Simulation summary

formula & symmetry & method & remark & result & lab value \\
\hline
CdNbBr6 & P312 & r2SCAN+rVV10 & - & mass density 4.72 g/cm3; E$_{coh}$ 3.12 eV per atom & - \\
bismuth oxysulfide & Pnnm, #58 & GGA-PBE & - & atomic volume 19 Å3/atom & - \\
LiZnScN2 & P3m1 & r2SCAN+rVV10 & - & atomic volume 10 Å3/atom & - \\
BeScSi & P6$_3$/mmc, #194 & the RPA on formation and cohesion (on PBEsol's orbitals) & - & ACFDT-RPA formation energy -0.60 eV per atom; E$_{coh}$ (RPA) 4.32 eV per atom & - \\
Mn$_4$O$_7$ & R-3, #148 & PBEsol+DMFT at 600 K, paramagnetic & - & largest DMFT instantaneous local moment m$_{inst}$ along the spin quantisation axis 4.80 Bohr magnetons; maximum single-axis long-lived local moment of the paramagnetic phase from DMFT 4.8 Bohr magnetons; theoretical energy gap of the paramagnetic state from dynamical mean-field theory 2.1 eV & - \\
Fe$_2$Sc$_3$Si$_3$ & Cmcm, #63 & r²SCAN & - & atomic volume 16 Å3/atom & - \\
Pd$_5$Sn$_3$ & C2/c, #15 & GGA-PBE & - & atomic volume 18 Å3/atom & - \\
Li4InF7 & F-43m & r²SCAN & - & atomic volume 13 Å3/atom & - \\
EuPt$_2$Si$_2$ & P4/nmm, #129 & r²SCAN & - & E$_{form}$ -1.1 eV per atom & - \\
CrI$_4$Rb$_2$ & Cmce, #64 & r2SCAN+rVV10 & the magnetic order is undecided & maximum on-site magnetic moment 3.74 Bohr magnetons; magnetisation μ$_{0M}$ 0.16 T; energy of the lowest non-ferromagnetic order relative to the ferromagnetic state 0.0 meV per magnetic atom & - \\
As$_3$S$_6$Sb & P1, #1 & r2SCAN+D4 & - & E$_{form}$ -0.2 eV per atom & - \\
Al$_2$CsF$_7$ & P6/m, #175 & r2SCAN+rVV10 & - & atomic volume 14 Å3/atom & - \\
calcium orthovanadate & C2/m, #12 & r²SCAN & - & mass density 3.47 g/cm3; formation energy ΔE$_{cp}$ relative to the most competing phases 0 meV atom⁻¹; E$_{coh}$ 6.02 eV per atom & Ca3V2O8 (II, trigonal, R3c): density = 3.172 g/cm³ \\
CsCl-type strontium sulphide & - & HSE & - & theoretical energy gap 2.7 eV & SrS (face-centred cubic, Fm-3m): band gap = 4.3 eV \\
AlLi$_2$O$_4$V & Imma, #74 & r2SCAN+U & - & maximum on-site magnetic moment 1.52 Bohr magnetons; magnetisation μ$_{0M}$ 0.00 T; energy of the lowest non-ferromagnetic order relative to the ferromagnetic state -3 meV per magnetic atom & - \\
Cl$_4$HN & Cm, #8 & r2SCAN+D4 & - & E$_{form}$ 0.0 eV per atom & - \\
Ba$_3$Mn$_2$O$_6$Zn & C2, #5 & a study of an altermagnet's splitting in HSE06 (with r2SCAN's k-mesh correction) & from a coarse k-mesh & HSE06-calculated average altermagnetic (AM) splitting of opposite-spin bands 0.069 eV & - \\
B$_2$IrSc & Pnma, #62 & r²SCAN & - & net magnetic moment μ 0.0 Bohr magnetons per atom & - \\
KPb$_2$S$_3$Tl & C2/m, #12 & HSE & - & theoretical energy gap 1.5 eV & - \\
cubic lanthanum oxyfluoride & F-43m, #216 & HSE & - & theoretical energy gap 6.7 eV & - \\
Hf$_2$NiTe$_2$ & R-3m, #166 & GGA-PBE & - & mass density 8.90 g/cm3; formation energy ΔE$_{cp}$ relative to the most competing phases 268 meV atom⁻¹; E$_{coh}$ 4.91 eV per atom; N(E$_F$) 0.96 per eV per atom & - \\
Cr$_3$Fe$_2$Na$_5$S$_{10}$ & C2/m, #12 & r²SCAN & - & net magnetic moment μ 0.0 Bohr magnetons per atom & - \\
Mn3ZnC & Pm-3m & r²SCAN & - & magnitude of the spin polarisation of the Fermi-level density of states 13 % & - \\
CuORb & Cmcm, #63 & r²SCAN & - & theoretical energy gap 1.2 eV & - \\